First-principles data

| crystal | symmetry | case | functional | remark | cleavage energy E_cl [J/m²] |
|---|---|---|---|---|---|
| SnGeSe2 | P2_1/m | free-standing 2D crystal, layer count 2 | rev-vdW-DF2 | doubtful | 0.42 |
| Ga2TeSe | R3m | free-standing 2D crystal, 1 ML | PBE+D3(BJ) | - | 0.31 |